| Compound | Case | Method | Remark | Result |
|---|---|---|---|---|
| clean Cu(111) | reaction Hf(NMe2)4 → Hf(NMe2)3* + NMe2* (Hf(NMe2)4 = tetrakis(dimethylamido)hafnium) at a full inhibitor layer of butanethiol (bound by BuSH → C4H9S* + ½ H2; 6.1 per nm²), 1.48 nm² cell | optB88-vdW//r²SCAN+rVV10 | not checked against measurements; a surface atom is drawn up, over an unknown barrier; from a constrained structure, not a true saddle; its electronic state is in doubt | transition-state energy (relative to the separated reactants) 2.95 eV; activation barrier (from the adsorbed state) 3.67 eV |
| porous carbon-doped oxide (SiCOH) with a methyl-to-silicon ratio of 2:3 (Si$_{27}$C$_{18}$O$_{45}$H$_{54}$ supercell) | one CH4 molecule, at one cell's lowest site, centred 2.9 Å from the nearest atom of the undisturbed glass, closest contacts H to H 2.53 Å and H to H 2.56 Å, at rest | r²SCAN+rVV10 | the glass is a bond-switching model | Bader charge of the molecule -0.01 e; longest bond length in the molecule 1.093 Å; largest displacement of an atom of the glass 0.17 Å; strain energy of the glass 0.00 eV |
| Si$_{3}$N$_{4}$(0001) (β phase, clean surface) | band of the Si-N stretch of N bonded to Hf and two Si (mixed with the Hf-N stretch of N bonded to Hf and two Si; skeletal bend at Si bonded to four N; one mode per cell) at the reacting site after the step Hf(NEtMe)4 → Hf(NEtMe)3* + NEtMe*, 1.5 nm² cell | rev-vdW-DF2 | not checked against measurements; the product may have lower forms; less sure, as it couples to atoms that were held | infrared intensity (per cell, field normal to the surface) 56 km/mol |
| near-interfacial V_O defect containing 2 added H atoms, a-Al$_{2}$O$_{3}$ on a-InGaZnO$_{4}$ | 0.7 Å into the amorphous InGaZnO4 from interface 2 | HSE06 | one site in one model; a lower structure may be missing; the passivant doesn't stay bonded at the defect; an unsure charge correction; its depth differs with its charge; not checked against measurements | binding energy (positive if bound) relative to 2 free H atoms (Fermi level at the VBM of amorphous InGaZnO4) 11.34 eV; binding energy (positive if bound) relative to 2 free H atoms (Fermi level at mid-gap of amorphous InGaZnO4) 8.71 eV; binding energy (positive if bound) relative to 2 free H atoms (Fermi level at the CBM of amorphous InGaZnO4) 6.09 eV |
| α-cristobalite SiO$_{2}$(101) surface carrying 4.9 fluorine atoms per nm² that has then adsorbed 2.5 HF per nm² | reaction HF(g) → HF(surface, split or whole), 1.63 nm² cell | HSE06//r²SCAN+rVV10 | not checked against measurements; a rebuilt layer, which a real surface needn't reach | mean reaction energy (from zero up to this coverage) -0.33 eV; mean reaction energy (from 1.2 per nm² up to this coverage) -0.34 eV |
| clean W(110) | reaction HfCl4 → HfCl3* + Cl* at a full inhibitor layer of 1,3-dimethylimidazol-2-ylidene (bound by IMe → C5H7N2* + ½ H2; 3.4 per nm²), 1.48 nm² cell, gas at 10 Pa | transition-state theory on rev-vdW-DF2//r²SCAN+rVV10 | not checked against measurements; from a constrained structure, not a true saddle; the inhibitors move aside, over an unknown barrier; the top may be a constrained point on the way into the layer; with estimated vibrations | Arrhenius activation energy of the reaction from the adsorbed state (250 °C) 0.75 eV; log10 of the rate constant of the reaction from the adsorbed state in s⁻¹ (250 °C) 6.2; log10 of the reverse rate constant in s⁻¹ (250 °C) 9.6; log10 of the forward rate per site in s⁻¹, ignoring the reverse reaction (250 °C) -2.8 |
| t-phase Hf$_{0.5}$Zr$_{0.5}$O$_{2}$ (P42/nmc) with 12.5% Al (cation-site basis) and 3.12% compensating O vacancies (O-site basis) | clamped to the polar phase's (111) plane at -2% biaxial strain, in its own lowest orientation, one quasi-random Hf14Zr14Al4O62 cell | PBEsol | not checked against measurements; the tetragonal cell is distorted, and is tetragonal only on average | mean optical permittivity 5.09 |
| t-phase ZrO$_{2}$ (P42/nmc) with 6.25% Mg (cation-site basis) and 3.12% compensating O vacancies (O-site basis) | clamped to the polar phase's (001) plane at -2% biaxial strain, in its own lowest orientation, one quasi-random Zr30Mg2O62 cell | PBEsol | not checked against measurements | mean optical permittivity 5.40 |
| gaseous Ge(OH) | name: hydroxogermanium | ωB97M-V//ωB97X-D3(BJ) | not checked against measurements | vertical ionization energy 7.05 eV; adiabatic ionization energy 6.77 eV; vertical electron affinity 0.41 eV; adiabatic electron affinity 0.53 eV; anion vertical detachment energy 0.64 eV |
| dissociative electron attachment to gas-phase GeBrI$_{2}$ yielding GeI$_{2}$⁻ + Br | - | B2GP-PLYP-D3(BJ)//ωB97X-D3(BJ) | not checked against measurements | thermochemical threshold energy at 0 K -0.15 eV |
| Fe-doped polar orthorhombic HfO$_{2}$ (Pca2₁) with Fe on 18.8% of cation sites and charge-compensating vacancies on 4.69% of O sites | stress-free, one quasi-random Hf26Fe6O61 cell | PBEsol | not checked against measurements; the gap is narrow, which makes responses unsure | Hill bulk modulus 168 GPa; Hill shear modulus 78 GPa |
| aqueous conversion of [VO2(C3H4O4)(H2O)3]⁺ (distorted octahedral, singlet, ligand bound by 1 carboxyl O, protonated at carboxyl O ×2) to [VO(C3H4O4)(OH)2(H2O)2]⁺ (octahedral, singlet, ligand bound by 1 carboxyl O, protonated at carboxyl O ×2) | balanced by liquid water; ligand, in any protonation state: malonate | PBE0-D3(BJ)/SMD//B3LYP-D4 with no outer waters | not checked against measurements | standard Gibbs energy change at 25 °C 4.9 kJ/mol |